Simulation summary

Task: estimate the r²SCAN+rVV10 result for orthorhombic Ba2 Bi1 S5 Sn1 (space group No. 36).
Answer: nearest-neighbour Sn–S distance 2.44 angstrom, nearest-neighbour Bi–S distance 2.57 angstrom and nearest-neighbour Ba–S distance 3.14 angstrom

Q: What does r²SCAN with spin–orbit coupling give for triclinic C10H10N2O8S2Zn (space group No. 2)?
A: The spin-splitting energy ΔE (VB) is 0.00 meV, the valence-band spin-splitting strength αv is 0.00 eV Å, the spin-splitting energy ΔE (CB) is 0.00 meV and the conduction-band spin-splitting constant α is 0.00 eV Å.

Q: What does r²SCAN+rVV10 give for rhombohedral Bi3 Na3 S8 U1 (space group No. 166)?
A: The energy above the convex hull is 22 meV atom⁻¹, the E_coh is 3.83 eV/atom, the D_calc is 5.27 g/cc and the ΔEf with SOC is -0.979 eV/atom.

Task: estimate the r2SCAN meta-GGA result for tetragonal Mg1 Sc2 Si2 (space group No. 127).
Answer: average QTAIM atomic volume of Sc 12.4 Å^3, average QTAIM atomic volume of Mg 9.6 Å^3 and average QTAIM atomic volume of Si 29.4 Å^3

Q: What does r2SCAN meta-GGA give for tetragonal Cd1 F6 Tl2 Zn1 (space group No. 123)?
A: The ab-plane effective electron mass is 0.72 m_e and the electron effective mass along c is 0.35 m_e.

Q: What does HSE06 hybrid DFT give for tetragonal Au1 Cl4 Tl5 (space group No. 87)?
A: The calculated direct band gap is 0.97 eV, the calculated band-gap energy (incl. SOC) is 0.74 eV and the calculated direct band gap with SOC is 0.82 eV.

Q: What does r2SCAN meta-GGA give for tetragonal Ga3 Pt4 Sc1 Y2 (space group No. 115)?
A: The zz component of the Y electric-field-gradient tensor in its principal axis system is 3.73 ×10²¹ V/m², the yttrium electric field gradient (EFG) asymmetry parameter is 0.07, the zz component of the Sc electric-field-gradient tensor in its principal axis system is 0.73 ×10²¹ V/m², the scandium electric field gradient (EFG) asymmetry parameter is 0.00, the Sc NQCC (absolute value) is 3.89 MHz and the highest ν_NQR(Sc) is 0.833 MHz.

Q: What does r2SCAN meta-GGA give for MoPt3 (space group I4/mmm)?
A: The nearest-neighbour Mo–Pt distance is 2.75 angstrom and the dNN(Pt–Pt) is 2.75 angstrom.

Q: What does r2SCAN meta-GGA give for orthorhombic Co1 Pt1 Ru1 Ta1 (space group No. 47)?
A: The 5d-projected electron count per Pt site in the occupied bands is 8.8 and the occupied Pt 5d band center relative to the Fermi level is -4.36 eV.

Q: What does r²SCAN+U+rVV10 shifted to the HSE06 gap give for trigonal Cl6 Mn1 Pu1 Tl1 (space group No. 163)?
A: The E_onset (direct absorption, α = 1/μm) is 3.94 eV, the calculated excess of the optical onset over the energy gap is 0.37 eV, the E_onset (direct absorption, α = 10/μm) is 6.31 eV, the direct-transition absorption coefficient α(589 nm) is 0.00 per μm and the theoretical maximum power conversion efficiency of a 0.5 μm thick solar cell from direct absorption is 0.2 %.

Q: What does r2SCAN meta-GGA give for orthorhombic Ge1 Si1 Sr2 (space group No. 38)?
A: The optical dielectric constant (real part, 633 nm) is 14 and the absorptive part ε2 of the complex permittivity for 633 nm light is 7.1.

Task: estimate the r²SCAN+rVV10 result for OF2 (space group Pnma).
Answer: band gap pressure coefficient -156 meV/GPa, calculated band-gap deformation potential dE_g/d ln V 1.56 eV, calculated slope of the minimum direct gap vs. ln(V/V0) 1.44 eV and bulk modulus −V(∂P/∂V) 10.0 GPa

Q: What does r2SCAN meta-GGA give for tetragonal Co1 Ge1 N1 O1 (space group No. 123)?
A: The plasma frequency ωp is 5.05 eV, the √⟨v_F²⟩ is 6.85 ×10⁵ m/s, the ρλ is 15.1 ×10⁻¹⁶ Ω m², the lowest Drude plasma frequency is 2.97 eV, the ωp,max is 5.81 eV and the resistivity scaling figure of merit ρλ for the best axis is 11.3 ×10⁻¹⁶ Ω m².

Q: What does r2SCAN meta-GGA give for orthorhombic B6 Ni3 Y2 (space group No. 65)?
A: The average QTAIM atomic volume of Y is 12.7 Å^3, the average QTAIM atomic volume of Ni is 11.5 Å^3 and the average QTAIM atomic volume of B is 9.2 Å^3.

Task: estimate the r2SCAN meta-GGA result for monoclinic Ce1 La2 N4 Pu1 (space group No. 10).
Answer: calculated band-gap energy (incl. SOC) 0.00 eV

Q: What does r2SCAN meta-GGA give for orthorhombic Co2 Ge1 Sc2 (space group No. 71)?
A: The ρλ along the worst axis is 57.5 ×10⁻¹⁶ Ω m² and the degree of transport spin polarisation is 34 %.